First-principles data

layer of adsorbed CN on Si-terminated TiSi(210) (lattice parameters b < c < a), A = 0.97 nm²
functional: r²SCAN+rVV10//rev-vdW-DF2
remark: not checked against measurements; lies above a mixture of thinner and denser layers in rev-vdW-DF2
mean formation energy per adsorbate at 10.3 per nm², referenced to CH4(g), NH3(g) and H2(g): 3.21 eV

In on B's site beside a vacancy of N in free-standing monolayer h-BN
functional: rev-vdW-DF2
remark: the conduction band edge is a weakly bound state; such values missed their lab check
charge-state transition level (+1/0) under the CBM: 3.48 eV
charge-state transition level (0/-1) under the CBM: 1.85 eV

4H-SiC, point defect O_{C}, 4H polytype, charge +1, spin 1/2, on the hexagonal site of C, about Cs symmetry, nucleus: C with 4 Si at 1.85 to 1.88 Å, 1.85 Å from the atom with the most spin
functional: r²SCAN on HSE06 geometries
N↑ − N↓ in the atom's Voronoi cell: 0.034 electrons

Si-I, point defect Be_{i}, minimum-energy configuration at every charge state
functional: HSE06
ΔE_form at ε_vol = -1.5% (hydrostatic), q = +2, EF at VBM: 36 meV
ΔE_form at ε_vol = +1.5% (hydrostatic), q = +2, EF at VBM: -34 meV
formation energy shift for q = +2 at EF = EV under -2% in-plane biaxial strain on (001), energetically preferred orientation: 243 meV
formation energy shift for q = +2 at EF = EV under +2% in-plane biaxial strain on (001), energetically preferred orientation: 268 meV
strain-induced shift in formation energy for the lowest-energy defect orientation, uniaxial stress along [110], -1% strain, q = +2, EF = E_VBM: 161 meV
strain-induced shift in formation energy for the lowest-energy defect orientation, uniaxial stress along [110], +1% strain, q = +2, EF = E_VBM: 64 meV

single Cu adatom on Ta(110) with Co in a quarter of its top layer
functional: transition-state theory on PBEsol
remark: not checked against measurements; the added element's arrangement is assumed
jump rate per path along the easiest diffusion direction at 25 °C: 15 s⁻¹
jump rate per path along the easiest diffusion direction at 100 °C: 2700 s⁻¹
jump rate per path along the easiest diffusion direction at 250 °C: 1e+06 s⁻¹
jump rate per path along the easiest diffusion direction at 400 °C: 2.6e+07 s⁻¹

gas-phase reaction CuCp(NCMe) → CuCp + MeCN, NCMe: acetonitrile
functional: ωB97M-V//PBE0-D3(BJ) in PySCF
remark: this method missed its lab check; unsure, as CCSD(T) disagrees
bond dissociation enthalpy (BDE) at 298 K: 123.6 kJ/mol

reaction Ti(CH3)Cl3* + Si* → Ti(CH3)Cl2* + SiCl* on Si-terminated C54-TiSi2(111)
functional: harmonic transition-state theory on optB88-vdW//rev-vdW-DF2
remark: the same calculation in rev-vdW-DF2 missed its lab check on barriers; a pose that displaces a surface atom is lower; the barrier may be too low, as DFT didn't follow the whole path
log10 kb (s⁻¹ per site, unit coverages) at 300 °C: 10.4

the gas-phase reaction Si(iPr)(OMe)3 → SiH(OMe)3 + propene
functional: r²SCAN-D4//PBE0-D3(BJ)
remark: not checked against measurements
one-step enthalpic barrier at 298 K: 324.2 kJ/mol

clean (0001) face of Al2O3 in the alpha phase, C atom (in C6H16NSi; bonded to H, 2 C and N; one of 2 alike) of reacted SiH3(NiPr2) (split into C6H16NSi (on Al and O) and H (on Al)), adsorbed at a surface density of 0.73 × 10¹⁴ per cm²
functional: r²SCAN ΔSCF on r²SCAN+rVV10 geometries
remark: not checked against measurements; other products may be lower
core-level C 1s binding-energy shift (relative to C bonded to H, N and 2 C in gaseous SiH3(NiPr2)): -0.06 eV
initial-state part of the C 1s shift (relative to C bonded to H, N and 2 C in gaseous SiH3(NiPr2)): 0.88 eV
final-state (screening) part of the C 1s shift (relative to C bonded to H, N and 2 C in gaseous SiH3(NiPr2)): -0.94 eV

wurtzite AlN co-doped with Mg (12.5% of cation sites) and Zr (12.5% of cation sites), zero external stress, random alloy modelled by one Al36Mg6Zr6N48 SQS
functional: r²SCAN
longitudinal bulk acoustic wave velocity along the c axis, open circuit: 9.12 km s⁻¹

aqueous cleavage of the Si-O bond of Si(OH)-O at a corner of the prism Si6O9, on the edge between its two triangles, whose other corners bear H (a cluster model of SiO2) by HF, with 3 extra explicit water molecules and 1 M etchant, via an associative route
functional: ωB97M-V/SMD//B3LYP-D4
remark: this method missed its lab check
Gibbs energy of activation at 25 °C taken as the largest increase from the reactants or any preceding minimum: 60.2 kJ/mol
log10(k_Eyring/s⁻¹) per bond at 25 °C with 1 mol/L etchant: 2.2
log_10 of the per-bond second-order Eyring rate constant (M⁻¹ s⁻¹) at 25 °C in the dilute limit: 2.2

H2S adsorbed on a free monolayer of WS2, coverage 0.72 per nm², intact
functional: rev-vdW-DF2//r²SCAN+rVV10
remark: not checked against measurements
adsorption energy E_ads (negative = exothermic): -0.17 eV

Mo at the Σ5 (310)[001] symmetric tilt grain boundary in fcc Rh, substituting for Rh 1.8 Å from the boundary plane, one solute atom per 0.91 nm²
functional: r²SCAN
remark: this method missed its lab check
E_seg vs. substitutional solute in bulk Rh (E_seg < 0: segregation favored): 0.06 eV

baddeleyite (ZrO2), point defect Sn_{Zr}, charge +1, spin 1/2, about C1 symmetry, nucleus: Sn with 7 O at 2.03 to 2.41 Å, part of the defect, 2.17 Å from the atom with the most spin
functional: r²SCAN on HSE06 geometries
remark: the isotropic part lacks core polarization
¹¹⁹Sn isotropic hyperfine parameter: 149 MHz
¹¹⁹Sn dipolar hyperfine coupling T (A∥ = a_iso + 2T): 5.00 MHz

α-quartz SiO2 (P3221), As on Si's site next to B on Si's site, charge -1, spin 1/2, about C1 symmetry
functional: DD-PBE0 on HSE06 geometries
remark: this charge is never the stable one
sum of As atomic spin populations: 0.38 electrons
sum of B atomic spin populations: 0.00 electrons
sum of O atomic spin populations: 0.61 electrons
sum of Si atomic spin populations: 0.01 electrons

HfO2, polar orthorhombic phase (Pca21), (101) film, +3% epitaxial strain
functional: r²SCAN+rVV10
V per cation: 34.28 Å³
average polar distortion amplitude per anion, measured from the fluorite positions: 0.249 Å
in-plane film stress, averaged over the two in-plane directions (tensile > 0): 10.0 GPa

H2 adsorbed on the clean β-Ga2O3(010) surface, adsorbed without dissociation, 0.73/nm²
functional: r²SCAN+rVV10
remark: the surface is metastable, as it has a lower form; at best metastable, as a reacted form is lower in r2SCAN+rVV10
surface deformation energy: 0.04 eV
E_def(adsorbate): 0.01 eV
interaction energy between the deformed adsorbate and the deformed surface: -0.31 eV
non-local van der Waals contribution to the adsorption energy: -0.06 eV
ZPE change on adsorption: 0.12 eV
maximum adsorbate vibrational wavenumber (harmonic approximation): 4059 cm^-1

CCHCHCCC_ads on ruthenium (10-11)
functional: optB88-vdW//rev-vdW-DF2
remark: the same calculation in rev-vdW-DF2 missed its lab check
formation energy (reference species: CH4(g), H2(g)): 5.56 eV

AlN(0001) with 0.75 ML NH2 + 0.25 ML NH3 on the surface Al atoms, reaction NH2* + BuSH → SBu* + NH3 (BuSH = butanethiol), supercell area of 1.00 nm²
functional: rev-vdW-DF2//r²SCAN+rVV10
remark: not checked against measurements; the polar slab has an unscreened field
reaction energy from the separated reactants to the adsorbed products: -0.04 eV
ΔEr for non-interacting reactants going to non-interacting products: 0.22 eV
desorption energy of the gaseous by-product: 0.26 eV

transition state of the gas-phase reaction Hf(N(CH3)2)3Cp + cyclo[CH2SiH2CH2SiH2] → Hf(CH2SiH2CH2SiH2N(CH3)2)(N(CH3)2)2Cp, singlet path; second reactant: a molecular model of a carbosilane ring of two Si; surface modeled: a low-k organosilicate
functional: ωB97X-D3(BJ)
remark: another of the model's groups binds in the highest saddle, which may lie too low
absolute value of the imaginary frequency: 166 cm^-1
length of the additional Hf-Si bond between the two reactants: 2.87 Å
Mayer bond index of the additional Hf–Si bond joining the two reactants: 0.25
length of the additional Hf-H bond between the two reactants: 2.33 Å
Mayer bond index of the additional Hf–H bond joining the two reactants: 0.21
Hirshfeld group charge Q of the atoms originating from the first reactant: 0.11 e

gas-phase reaction MoF6 + cyclo[CH2SiH2CH2SiH2] → Mo(CH2SiH2CH2SiH2F)F5, second reactant: a molecular model of a carbosilane ring of two Si; surface modeled: a low-k organosilicate
functional: r²SCAN-D4//ωB97X-D3(BJ)
remark: not checked against measurements
ΔH_rxn at 298 K: -92.9 kJ/mol

bare Mo(110) surface relative to amorphous SiO2 with 4.1 OH nm⁻², initial uptake of Mo(CO)6 after the inhibitor hexafluoroacetylacetone (enol) (100 Pa; a full layer wherever it stays), partial pressure of the precursor: 10 Pa
functional: transition-state theory on r²SCAN+rVV10 (no better than guessing on published processes)
remark: this method missed its lab check on sticking probabilities; first steps on ideal surfaces, not a film's selectivity; one patch of a glass that a learned potential made; the slab has a lower form; this approach missed its lab check on selectivity; uptake on Mo(110) is rough
log10 of the ratio of the uptake rate on Mo(110) to that on SiO2 at 150 °C: -30.6
log10 of the ratio of the uptake rate on Mo(110) to that on SiO2 at 250 °C: -25.0
log10 of the ratio of the uptake rate on Mo(110) to that on SiO2 at 350 °C: -21.2

gas-phase ligand exchange Cu(Me-amd) + Al(CH3)3 → Cu(CH3) + Al(Me-amd)(CH3)2, Me-amd: N,N'-dimethylacetamidinate
functional: r²SCAN-D4//ωB97X-D3(BJ)
remark: not checked against measurements
ΔH_rxn at 298 K: -134.7 kJ/mol

amorphous Ta2O5 between TiN(001) electrodes with 5.2 more O per nm², O atom (bonded to 2 Ta at 1.83 to 2.02 Å with an angle of 139°; 4.0 Å into the amorphous Ta2O5 from the electrode's outer plane) in a stack
functional: PBEsol ΔSCF on r²SCAN geometries
remark: atoms' shifts narrowly missed their lab check; one small model of the interface; the shift's zero is unsure by a few tenths of an eV
core-level shift (CLS) of O 1s from its mean binding energy in amorphous Ta2O5 between 3 and 5.5 Å from the metal: 0.30 eV
O 1s ΔBE (initial state only, vs. the a-Ta2O5 average taken 3–5.5 Å from the metal): 0.35 eV
final-state contribution to the O 1s core-level shift relative to the mean line in amorphous Ta2O5 3 to 5.5 Å from the metal: -0.05 eV